Task: estimate the PET-OMAD-S (machine-learned potential) result for Al2InPAs2 (#156).
Answer: elastic constant C44 27.28 GPa, isotropic Poisson ratio (VRH) 0.295, Vickers hardness predicted by an empirical model 4.763 GPa, vL (polycrystal) 5.149 km/s, polycrystalline shear wave velocity 2.779 km/s and Debye temperature derived from elastic moduli 321.6 K

Task: estimate the PET-OMat-S (machine-learned potential) result for NbVP2 (#164).
Answer: elastic constant C44 188.5 GPa, isotropic Poisson ratio (VRH) 0.233, vL (polycrystal) 7.149 km/s, polycrystalline shear wave velocity 4.220 km/s and Debye temperature derived from elastic moduli 567.3 K

Q: What does PET-OMat-S (machine-learned potential) give for AuSrSi (#187)?
A: The elastic constant C44 is 25.69 GPa, the isotropic Poisson ratio (VRH) is 0.300, the vL (polycrystal) is 3.651 km/s, the polycrystalline shear wave velocity is 1.952 km/s and the Debye temperature derived from elastic moduli is 222.5 K.

Q: What does PET-OMAD-S (machine-learned potential) give for RbCsY2Se4 (P-6m2)?
A: The elastic constant C44 is 23.19 GPa, the isotropic Poisson ratio (VRH) is 0.253, the vL (polycrystal) is 3.699 km/s, the polycrystalline shear wave velocity is 2.127 km/s and the Debye temperature derived from elastic moduli is 225.5 K.

Task: estimate the MACE-MPA-0 (machine-learned potential) result for AlMn3Cr2 (#123).
Answer: elastic constant C44 119.7 GPa, isotropic Poisson ratio (VRH) 0.209, vL (polycrystal) 6.502 km/s, polycrystalline shear wave velocity 3.945 km/s and Debye temperature derived from elastic moduli 570.7 K

Task: estimate the PET-OMAD-S (machine-learned potential) result for PtIr2 (P-3m1).
Answer: elastic constant C44 145.2 GPa, isotropic Poisson ratio (VRH) 0.273, vL (polycrystal) 4.938 km/s, polycrystalline shear wave velocity 2.760 km/s and Debye temperature derived from elastic moduli 376.3 K

Q: What does MACE-MPA-0 (machine-learned potential) give for CuK4TlO2S (#123)?
A: The elastic constant C44 is 4.20 GPa, the isotropic Poisson ratio (VRH) is 0.348, the vL (polycrystal) is 3.267 km/s, the polycrystalline shear wave velocity is 1.577 km/s and the Debye temperature derived from elastic moduli is 174.2 K.

Q: What does SevenNet-l3i5 (machine-learned potential) give for AlNi2Hf2Sb (#122)?
A: The elastic constant C44 is 35.88 GPa, the isotropic Poisson ratio (VRH) is 0.352, the vL (polycrystal) is 4.594 km/s, the polycrystalline shear wave velocity is 2.197 km/s and the Debye temperature derived from elastic moduli is 278.5 K.

Q: What does SevenNet-0 (machine-learned potential) give for PbAgBaNaSe4 (#82)?
A: The elastic constant C44 is 8.67 GPa, the isotropic Poisson ratio (VRH) is 0.341, the vL (polycrystal) is 2.809 km/s, the polycrystalline shear wave velocity is 1.379 km/s and the Debye temperature derived from elastic moduli is 147.2 K.

Task: estimate the SevenNet-0 (machine-learned potential) result for CrNb8 (#139).
Answer: elastic constant C44 2.13 GPa and isotropic Poisson ratio (VRH) 0.476

Task: estimate the MACE-MPA-0 (machine-learned potential) result for Mg4P2O (#139).
Answer: elastic constant C44 39.96 GPa, isotropic Poisson ratio (VRH) 0.269, vL (polycrystal) 7.562 km/s, polycrystalline shear wave velocity 4.254 km/s and Debye temperature derived from elastic moduli 564.3 K

Q: What does SevenNet-0 (machine-learned potential) give for Zn2BeMgTe4 (#156)?
A: The elastic constant C44 is 13.82 GPa, the isotropic Poisson ratio (VRH) is 0.339, the vL (polycrystal) is 3.729 km/s, the polycrystalline shear wave velocity is 1.840 km/s and the Debye temperature derived from elastic moduli is 200.3 K.

Task: estimate the HSE06 hybrid DFT result for ZrTi2B6 (R-3m).
Answer: elastic constant C44 269.9 GPa, isotropic Poisson ratio (VRH) 0.122, vL (polycrystal) 10.94 km/s, polycrystalline shear wave velocity 7.179 km/s and Debye temperature derived from elastic moduli 1124 K

Task: estimate the PET-OMAD-S+D3(BJ) (machine-learned potential) result for Mg3Sb2O8 (#166).
Answer: elastic constant C44 130.2 GPa, isotropic Poisson ratio (VRH) 0.163, vL (polycrystal) 7.526 km/s, polycrystalline shear wave velocity 4.776 km/s and Debye temperature derived from elastic moduli 689.1 K

Q: What does rev-vdW-DF2 give for GaBNAs (#187)?
A: The elastic constant C44 is 6.42 GPa and the isotropic Poisson ratio (VRH) is 0.252.

Q: What does SevenNet-0 (machine-learned potential) give for Ca2HgO3 (R-3m)?
A: The elastic constant C44 is 1.91 GPa and the isotropic Poisson ratio (VRH) is 0.414.

Task: estimate the DFT (PBEsol) result for Al2SeS (#160).
Answer: elastic constant C44 8.60 GPa, isotropic Poisson ratio (VRH) 0.228, vL (polycrystal) 3.926 km/s, polycrystalline shear wave velocity 2.331 km/s and Debye temperature derived from elastic moduli 287.1 K

Q: What does PET-OMAD-S (machine-learned potential) give for Cd2KRbSb2 (#164)?
A: The elastic constant C44 is 9.87 GPa, the isotropic Poisson ratio (VRH) is 0.226, the vL (polycrystal) is 3.044 km/s, the polycrystalline shear wave velocity is 1.811 km/s and the Debye temperature derived from elastic moduli is 182.4 K.

Task: estimate the PET-OMat-S (machine-learned potential) result for GaIn2Sb3 (#156).
Answer: elastic constant C44 16.49 GPa, isotropic Poisson ratio (VRH) 0.286, Vickers hardness predicted by an empirical model 2.836 GPa, vL (polycrystal) 3.422 km/s, polycrystalline shear wave velocity 1.875 km/s and Debye temperature derived from elastic moduli 191.3 K

Task: estimate the PET-OMAD-S (machine-learned potential) result for Sn3Ge4 (#166).
Answer: elastic constant C44 21.38 GPa, isotropic Poisson ratio (VRH) 0.292, Vickers hardness predicted by an empirical model 3.702 GPa, vL (polycrystal) 3.882 km/s, polycrystalline shear wave velocity 2.104 km/s and Debye temperature derived from elastic moduli 231.0 K

Q: What does DFT (PBEsol) give for In2AuNi (#160)?
A: The elastic constant C44 is 9.69 GPa.

Task: estimate the GFN1-xTB (tight binding) result for SnPb4Te5 (#139).
Answer: elastic constant C44 15.05 GPa, isotropic Poisson ratio (VRH) 0.279, vL (polycrystal) 4.265 km/s, polycrystalline shear wave velocity 2.360 km/s and Debye temperature derived from elastic moduli 254.3 K

Q: What does PET-OMat-S (machine-learned potential) give for Ti2Pd2Ni2InAl (P-4m2)?
A: The elastic constant C44 is 71.00 GPa, the isotropic Poisson ratio (VRH) is 0.381, the vL (polycrystal) is 4.996 km/s, the polycrystalline shear wave velocity is 2.191 km/s and the Debye temperature derived from elastic moduli is 299.5 K.

Q: What does SevenNet-l3i5 (machine-learned potential) give for Lu2In2S (R-3m)?
A: The elastic constant C44 is 3.00 GPa, the isotropic Poisson ratio (VRH) is 0.404, the vL (polycrystal) is 2.720 km/s, the polycrystalline shear wave velocity is 1.092 km/s and the Debye temperature derived from elastic moduli is 127.1 K.

Q: What does DFT (PBEsol) give for Al2In2AsSb3 (#156)?
A: The elastic constant C44 is 19.97 GPa, the isotropic Poisson ratio (VRH) is 0.293, the Vickers hardness predicted by an empirical model is 3.667 GPa, the vL (polycrystal) is 4.090 km/s, the polycrystalline shear wave velocity is 2.212 km/s and the Debye temperature derived from elastic moduli is 235.8 K.

Task: estimate the PET-OMat-S (machine-learned potential) result for In2Mg6Eu (#123).
Answer: elastic constant C44 22.07 GPa, isotropic Poisson ratio (VRH) 0.295, vL (polycrystal) 3.837 km/s, polycrystalline shear wave velocity 2.068 km/s and Debye temperature derived from elastic moduli 233.1 K

Task: estimate the SevenNet-l3i5 (machine-learned potential) result for B2CTe (#122) (remark: doubtful: it relaxed to a cell whose proportions differ from the given one's by over 8%).
Answer: elastic constant C44 102.2 GPa, isotropic Poisson ratio (VRH) 0.340, vL (polycrystal) 7.449 km/s, polycrystalline shear wave velocity 3.668 km/s and Debye temperature derived from elastic moduli 537.3 K

Task: estimate the PET-OMAD-S (machine-learned potential) result for In7P2AsSb4 (#160).
Answer: elastic constant C44 17.93 GPa, isotropic Poisson ratio (VRH) 0.306, Vickers hardness predicted by an empirical model 3.139 GPa, vL (polycrystal) 3.681 km/s, polycrystalline shear wave velocity 1.948 km/s and Debye temperature derived from elastic moduli 206.6 K

Task: estimate the DFT (PBEsol) result for GaRuGe (#216).
Answer: elastic constant C44 25.90 GPa, isotropic Poisson ratio (VRH) 0.430, vL (polycrystal) 4.551 km/s, polycrystalline shear wave velocity 1.592 km/s and Debye temperature derived from elastic moduli 211.3 K

Q: What does PET-MAD-S 1.6 (machine-learned potential) give for Cu2RhW (#123)?
A: The elastic constant C44 is 68.25 GPa, the isotropic Poisson ratio (VRH) is 0.435, the vL (polycrystal) is 4.234 km/s, the polycrystalline shear wave velocity is 1.433 km/s and the Debye temperature derived from elastic moduli is 204.2 K.

Task: estimate the DFT (PBEsol) result for WNiF6 (#148).
Answer: elastic constant C44 32.72 GPa, maximum site-projected spin moment 1.365 μB, isotropic Poisson ratio (VRH) 0.216, vL (polycrystal) 3.142 km/s, polycrystalline shear wave velocity 1.891 km/s and Debye temperature derived from elastic moduli 265.2 K

Task: estimate the MACE-MPA-0 (machine-learned potential) result for Sc2ZrPd3 (P4/mmm).
Answer: elastic constant C44 39.95 GPa, isotropic Poisson ratio (VRH) 0.378, vL (polycrystal) 4.418 km/s, polycrystalline shear wave velocity 1.954 km/s and Debye temperature derived from elastic moduli 248.7 K